DFT results

We ran DFT-HSE06 on ordered Hf0.5Ti0.5O2 in Pca21 and found that its calculated least direct gap is 4.28 eV and its calculated band gap with spin-orbit coupling is 4.21 eV. As measured, Hf0.5Ti0.5O2 (orthorhombic, Pbcn) has an optical gap of 3.42 eV (film, annealed, indirect allowed transition, XPS Hf:Ti 0.38:0.62, optical absorption).
We ran HSE06, on the structure from r2SCAN+U, of the electrons alone, at long wavelengths on Ca4CrIrV2O12 in P-1 and found that its refractive index is 2.828 and its birefringence is 0.111.